First-principles data

With r²SCAN+rVV10, we obtain for ZrTe2 (R-3m) a zirconium electric field gradient (V_zz) of -4.32 ×10²¹ V/m², a (V_xx − V_yy)/V_zz at the Zr site of 0.00, a Zr quadrupolar coupling constant C_Q (absolute value) of 18.4 MHz, a highest zero-field quadrupole resonance frequency of the Zr nuclei of 5.51 MHz, a tellurium electric field gradient (V_zz) of -4.21 ×10²¹ V/m² and a (V_xx − V_yy)/V_zz at the Te site of 0.00. Calculations on YInGe2 (P4/mmm) with r2SCAN yield a germanium electric field gradient (V_zz) of 12.9 ×10²¹ V/m², a (V_xx − V_yy)/V_zz at the Ge site of 0.22, a Ge quadrupolar coupling constant C_Q (absolute value) of 61.1 MHz and a highest zero-field quadrupole resonance frequency of the Ge nuclei of 10.2 MHz. Calculations on AgAuTe (C2/m) with r²SCAN+rVV10 yield a silver electric field gradient (V_zz) of 6.37 ×10²¹ V/m², a (V_xx − V_yy)/V_zz at the Ag site of 0.68, a tellurium electric field gradient (V_zz) of -15.7 ×10²¹ V/m² and a (V_xx − V_yy)/V_zz at the Te site of 0.58. Calculations on Ba2CoO4 (Cmcm) with r²SCAN+U yield a barium electric field gradient (V_zz) of 6.35 ×10²¹ V/m², a (V_xx − V_yy)/V_zz at the Ba site of 0.86, a Ba quadrupolar coupling constant C_Q (absolute value) of 36.2 MHz, a highest zero-field quadrupole resonance frequency of the Ba nuclei of 20.2 MHz, a cobalt electric field gradient (V_zz) of -4.95 ×10²¹ V/m² and a (V_xx − V_yy)/V_zz at the Co site of 0.42. Calculations on LiRaCuF6 (P312) with r2SCAN yield a copper electric field gradient (V_zz) of 0.71 ×10²¹ V/m², a (V_xx − V_yy)/V_zz at the Cu site of 0.01, a Cu quadrupolar coupling constant C_Q (absolute value) of 3.79 MHz, a highest zero-field quadrupole resonance frequency of the Cu nuclei of 1.89 MHz, a fluorine electric field gradient (V_zz) of 11.9 ×10²¹ V/m² and a (V_xx − V_yy)/V_zz at the F site of 0.08. With r2SCAN, we obtain for Sc6Mg2C (Fm-3m) a scandium electric field gradient (V_zz) of -4.42 ×10²¹ V/m², a (V_xx − V_yy)/V_zz at the Sc site of 0.00, a Sc quadrupolar coupling constant C_Q (absolute value) of 23.5 MHz, a highest zero-field quadrupole resonance frequency of the Sc nuclei of 5.04 MHz, a magnesium electric field gradient (V_zz) of 0.00 ×10²¹ V/m² and a carbon electric field gradient (V_zz) of 0.00 ×10²¹ V/m². Calculations on Ni2PtZn (I4/mmm) with r2SCAN yield a nickel electric field gradient (V_zz) of -1.36 ×10²¹ V/m², a (V_xx − V_yy)/V_zz at the Ni site of 0.00, a Ni quadrupolar coupling constant C_Q (absolute value) of 5.33 MHz, a highest zero-field quadrupole resonance frequency of the Ni nuclei of 2.67 MHz, a zinc electric field gradient (V_zz) of 2.57 ×10²¹ V/m² and a (V_xx − V_yy)/V_zz at the Zn site of 0.00. Calculations on TlCu6O8Br (Fm-3m) with r2SCAN yield a bromine electric field gradient (V_zz) of 1.08 ×10²¹ V/m², a (V_xx − V_yy)/V_zz at the Br site of 0.93, a Br quadrupolar coupling constant C_Q (absolute value) of 8.07 MHz, a highest zero-field quadrupole resonance frequency of the Br nuclei of 4.57 MHz, an oxygen electric field gradient (V_zz) of -8.49 ×10²¹ V/m² and a (V_xx − V_yy)/V_zz at the O site of 0.07.